Computed values

P1 Pd1 Zr1 in #189 was studied in vdW-DF2, where its density of states within about 0.2 eV of the Fermi level equals 0.726 states/eV per atom.